- RuAl (space group Pm-3m, #221), stretched equally in all directions within (111), thickness unconstrained: r2SCAN initial biaxial modulus 445 GPa
- bare monoclinic ZrO2(-111), recoil ejection of O from the surface, kick along the outward normal to the O atom, which has 3 O-Zr bonds to the surface and lies 0.45 Å below the highest atom, 1.33 nm² cell at 0 K, one trajectory after a recoil of 10.53 eV: r2SCAN molecular dynamics ΔPE at 56.19 fs 9.04 eV, ΔPE at 70.68 fs 9.19 eV
- gas-phase Li–F bond cleavage in LiF⁻ yielding Li⁻ + F: ωB97M-V//ωB97X-D3(BJ) (remark: not checked against measurements) 0 K dissociation energy 5.63 eV
- TiN(001)–amorphous Al2O3–TiN(001) junction, Al atom (bonded to 4 O at 1.74 to 1.78 Å; 4.9 Å into the amorphous Al2O3 from the electrode's outer plane) in a stack: r2SCAN ΔSCF (remark: atoms' shifts narrowly missed their lab check; one small model of the interface; the stack has a lower, rebuilt form; the oxide's binding energies are probably too high) Fermi-level-referenced Al 2p binding energy (calibrated with one measured line) 75.70 eV
- W (space group Im-3m, #229), free-standing (111) slab, 3.02 nm thick,, 33 monolayers: r2SCAN relaxed interlayer distance between layers 1 and 2 from the top 0.721 angstrom, relaxed interlayer distance between layers 2 and 3 from the top 0.701 angstrom, relaxed interlayer distance between layers 3 and 4 from the top 1.068 angstrom
- hydroxylated m-HfO2(-111) (2.3 terminal OH and 2.3 μ-OH per nm²), band of the umbrella of CH3 bonded to C (one mode per cell) at the reacting site after the step OH* + EtSH → SEt* + H2O, 1.3 nm² surface cell: PBEsol (remark: not checked against measurements; the product may have lower forms; rough, from few k-points) sum of the two in-plane components of the infrared intensity per cell 4.6 km/mol
- the reaction CH2CCH* → CHCCH* + H* on Rh(211): r2SCAN+rVV10//rev-vdW-DF2 (remark: not checked against measurements; the slab's lower magnetic state isn't used) surface reaction energy ΔE, each adsorbate in its own cell -0.15 eV
- MFM capacitor at 0 V (ferroelectric: tetragonal P4mm BaTiO3 (001), both electrodes: Rh (001)), 17 cation planes thick, ending in TiO2, fcc Rh strained to fit the film, abrupt single-domain model, at the interface that the polarization points toward: r2SCAN+rVV10 (remark: not checked against measurements) vertical distance between the outermost film cations and the electrode's surface plane 1.94 angstrom, buckling of the interfacial electrode plane 0.00 angstrom, σ_Bader (electrode half next to the interface) 0.36 e/nm², average net charge on the film's outermost oxygen atoms from Bader analysis -1.17 e, Δz_max of the film's O beyond its outermost cations -0.10 angstrom
- TiN (space group Fm-3m, #225), iron diffusing by the vacancy mechanism, substitutional on the Ti site, paired with V_Ti: RPBE on r2SCAN geometries (remark: not checked against measurements; activation energies built on it missed their lab check) barrier to long-range 3D migration 2.73 eV, maximum saddle-point energy of the dopant-moving jumps, with the lowest dopant–vacancy pair as zero 1.26 eV
- W(001)/o-Hf0.5Zr0.5O2/W(001) heterostructure with excess O at an areal density of 6.0 nm⁻², O atom (bonded to 2 Zr at 2.10 to 2.33 Å and 2 Hf at 2.15 to 2.20 Å; 4.1 Å into the orthorhombic Hf0.5Zr0.5O2 from the electrode's outer plane that the polarization points towards) in a stack: LAK ΔSCF on r2SCAN geometries (remark: atoms' shifts narrowly missed their lab check; one small model of the interface; the stack has a lower, rebuilt form; the oxide's binding energies are probably too high) Fermi-level-referenced O 1s binding energy (calibrated with one measured line) 530.99 eV
- 4H-SiC, carbon–aluminum complex (C_i–Al_Si), 4H, q = +1, Cs symmetry: HSE06 at r2SCAN's lattice C-C bond distance at the defect site 1.245 angstrom
- gaseous In(O)H⁻, doublet, anion of: hydridooxoindium: ωB97X-D3(BJ) harmonic vibrational wavenumber (mode 1 of 3, in increasing order) 394 cm-1, harmonic vibrational wavenumber (mode 2 of 3, in increasing order) 666 cm-1, harmonic vibrational wavenumber (mode 3 of 3, in increasing order) 1349 cm-1
- the reaction AlH(Cp)* → AlH* + (Cp)* on Al-terminated Al3Ta(110): rev-vdW-DF2 (remark: this method puts whole depositions too far uphill) surface reaction energy ΔE, each adsorbate in its own cell 0.56 eV
- the aqueous equilibrium [ReO2(O2)(OH)(H2O)] ⇌ [ReO3(O2)]⁻ + H2O + H⁺, ligand, in any protonation state: peroxide: DLPNO-CCSD(T)/CBS//B3LYP-D4 plus ωB97M-V/SMD solvation with no outer waters and a literature proton hydration energy (remark: the same calculation in ωB97M-V/SMD missed its lab check; the method's mean absolute error on like measurements is 4.4 log units) acidity constant pK_a at 25 °C -8.8
- SrAl2H2 (space group P-3m1), r2SCAN structure: HSE06 + Boltzmann transport with a constant relaxation time (remark: the same calculation in r2SCAN missed its lab check on Hall coefficients for a constant mean free path; its Fermi surface is small, so slight doping could change this greatly; the mean Hall coefficient's sign depends on the scattering that is assumed) ordinary low-field Hall coefficient RH for B ∥ a at 295 K (negative for electrons) -73.4 ×10⁻¹⁰ m³/C, low-field ordinary Hall coefficient RH at 295 K for B ∥ c 317 ×10⁻¹⁰ m³/C, ordinary ⟨RH⟩ (295 K, B → 0, orientation average) 56.8 ×10⁻¹⁰ m³/C
- Li2PdGa (space group F-43m, #216), single-crystalline, (111) top surface, in-plane current with I ⟂ [10-1], specularity parameter p = 0 at all surfaces: r2SCAN + a Boltzmann size-effect model (remark: not checked against measurements; its bulk resistivity comes from a calculation that missed its lab check) ρ_film (5 nm, 295 K) 16.5 uOhm cm, ρ_film (10 nm, 295 K) 12.5 uOhm cm, ρ_film (20 nm, 295 K) 10.5 uOhm cm
- the reaction TaF3* → TaF2* + F* on N-terminated ε-TaN(10-11): RPBE//rev-vdW-DF2 (remark: this method puts whole depositions too far uphill) surface reaction energy ΔE, each adsorbate in its own cell -0.62 eV
- gaseous SeH(SMe)⁺, doublet, cation of: hydrido(methanethiolato)selenium: ωB97X-D3(BJ) Hirshfeld partial charge on selenium 0.38 e, charge from Hirshfeld population analysis on the lone H bound to the central Se 0.12 e, Hirshfeld charge on the methanethiolato ligand 0.50 e, Hirshfeld atomic spin population of selenium 0.46, Hirshfeld spin density on the terminal H of the central Se atom 0.01, Hirshfeld spin population on the methanethiolato ligand 0.53
- beta-Ga2O3 (space group C2/m), N on O's site next to interstitial H, charge 0, on the O site with 3 Ga at 1.84 to 1.94 Å: r2SCAN (remark: such values missed their lab check) initial-state O 1s BE shift vs. pristine bulk (one atom, 2.2 Å from defect center) 0.30 eV, initial-state O 1s BE shift vs. the perfect crystal (avg. of 4 atoms, 2.7 Å from defect center) -0.07 eV, initial-state O 1s BE shift vs. pristine bulk (one atom, 3.1 Å from defect center) -0.06 eV, initial-state O 1s BE shift vs. the perfect crystal (avg. of 2 atoms, 3.2 Å from defect center) -0.01 eV, initial-state O 1s BE shift vs. pristine bulk (one atom, 3.6 Å from defect center) 0.09 eV
- amorphous In-Ga-Zn oxide (In:Ga:Zn = 2:2:1), O atom (of a hydroxyl; neighbours In at 2.17 Å (which has 5 O), In at 2.30 Å (6 O), In at 2.52 Å (6 O); H at 0.992 Å; 0.99 Å from the defect) at interstitial H (charge -1; as a hydroxyl; nearest metals In at 2.6 Å, Ga at 2.7 Å, In at 2.8 Å, In at 2.9 Å and In at 2.9 Å): r2SCAN (remark: not checked against measurements; a learned potential made the glass; the structure isn't a minimum in HSE06; metals trap two of the electrons, and in HSE06 such forms are almost never as stable as charge +1; includes a lasting rearrangement of the glass; without the cell's charged background, about 0.2 eV higher per unit of positive charge; with the core hole its sign may differ) O 1s binding energy shift without final-state effects, relative to the O average in the defect-free film 0.31 eV, initial-state O 1s core-level shift (CLS) from the same atom's binding energy in the pristine structure 0.32 eV
- amorphous SiC:H dielectric whose H atomic fraction is 42% (represented by Si40C44H60), reaction Si-H + HF → Si-F + H2 of one molecule with one Si-H bond, at one 1.49 Å bond picked for a low transition state, with the attacked Si bonded to H at 1.49, C at 1.85, C at 1.93 and C at 1.97 Å, and the leaving H to 1 Si, with the molecule beside it, before it reacts: r2SCAN+rVV10 (remark: the glass is a bond-switching model) atoms-in-molecules (AIM) charge on the Si undergoing attack 2.67 e, Bader charge on the leaving H atom -0.68 e, Bader charge on the F atom of the molecule -0.79 e, net atomic charge of the transferred H from Bader analysis 0.72 e
- AlN in the flat-layer P6_3/mmc-type hexagonal structure (planarity imposed), 25% of cation sites occupied by Y, stress-free, Al36Y12N48 SQS supercell, one configuration: r2SCAN+rVV10 (remark: not checked against measurements) energy difference from the wurtzite phase, E − E_wurtzite 234.2 meV per formula unit
- perovskite polymorph of SrTiO3, (001) film coherently strained to CaRuO3, space group I4cm: r2SCAN+rVV10 (remark: not checked against measurements) theoretical band gap Eg 2.6 eV
- MgO, vacancy–nitrogen complex (Va_Mg–N_O), charge -2, spin 1/2, about C4v symmetry, nucleus: Mg with 5 O at 2.05 to 2.18 Å and 1 N at 2.09 Å, 2.09 Å from the atom with the most spin, mean of 4 alike: HSE06 (remark: the isotropic part lacks core polarization) isotropic hyperfine constant a(²⁵Mg) 3.91 MHz, b(²⁵Mg) = (A∥ − a)/2 -0.23 MHz
- Zr2Ni2Sn (space group P4/mbm, #127), geometry optimized at the r²SCAN level: PBEsol mean Fermi velocity vF 4.18 ×10⁵ m/s
- cyclo[CH2CH2CH2CH2CH] adsorbate on C54-structured TiSi2(111) with Si termination: r2SCAN+rVV10//rev-vdW-DF2 (remark: the same calculation in rev-vdW-DF2 missed its lab check) E_f (vs. CH4(g), H2(g)) 3.84 eV
- Nb (space group Im-3m, #229), H at a vacancy trap site, H adjacent to 5 Nb: PBEsol on rescaled r2SCAN geometries interstitial H–vacancy binding energy without zero-point correction (positive = attractive) 0.37 eV, Eb(H–vacancy) for interstitial H (positive = bound, incl. r²SCAN ZPE) 0.45 eV
- amorphous oxide with a metal composition of In:Ga:Zn = 3:2:1, H atom (of a hydroxyl; nearest O at 0.973 and 2.28 Å; its O has Ga at 2.02 Å (which has 5 O), Zn at 2.19 Å (5 O), In at 2.34 Å (4 O)) at interstitial H (charge -1; as a hydroxyl; nearest metals Zn at 2.6 Å, Ga at 2.6 Å, In at 2.8 Å, Ga at 2.9 Å and Zn at 3.3 Å): HSE06 on r2SCAN geometries (remark: such values missed their lab check, which had only other elements; a learned potential made the glass; metals trap two of the electrons, and in HSE06 such forms are almost never as stable as charge +1; includes a lasting rearrangement of the glass) ²H C_Q 0.279 MHz, EFG asymmetry parameter η 0.01
- isolated neutral Rh–Rh diatomic system, lowest electronic state found, classical scattering by the repulsive part of the potential, Rh striking Rh at rest, by laboratory energy: scalar-relativistic r2SCAN (remark: not checked against measurements) elastic stopping cross section at 200 eV 457 eV Å², elastic stopping cross section at 600 eV 912 eV Å², elastic stopping cross section at 2000 eV 1800 eV Å², elastic stopping cross section at 6000 eV 2980 eV Å²
- one Li atom on free-standing pristine monolayer 1H-WSe2: RPBE on r2SCAN+rVV10 geometries (remark: not checked against measurements) permeation barrier across the sheet, referenced to the landing site 2.90 eV
- Al adatom on the Al-terminated (001) surface of P21/m AuAl, ideal cleavage, energetically preferred termination, indexed in the cell with β = 92°: RPBE (remark: the same calculation in r2SCAN missed its lab check on pure metals' adatoms; its lowest form is Al on Au's site plus Au adatom; this ideal face wouldn't be stable in equilibrium) barrier height for migration along the [010] direction 0.31 eV, E_saddle (along [010], relative to the unreconstructed defect) 0.22 eV, Em (⊥ [010]) 0.63 eV, E_saddle (⊥ [010], relative to the unreconstructed defect) 0.54 eV
- reduced-density amorphous InGaZnO4 (ρ = 5.53 g cm⁻³), 12 O atoms (those within 4 Å of the defect) at an O vacancy (charge +2; the missing O was bonded to 2 In and 1 Ga; nearest metals In at 2.1 Å, In at 2.5 Å, Ga at 2.6 Å, Ga at 3.2 Å and Zn at 3.6 Å): r2SCAN (remark: not checked against measurements; a learned potential made the glass; includes a lasting rearrangement of the glass; without the cell's charged background, about 0.2 eV higher per unit of positive charge) average initial-state O 1s BE shift vs. the same atoms in the defect-free cell 0.14 eV